DFT results

We ran r2SCAN+rVV10 on C24H22Cl2CoN6O2 (space group #2) and found that its magnetization is 0.061 T.
When Cl6CuSr2 (space group #14) is calculated with r2SCAN+U+rVV10, the magnetization is 0.053 T.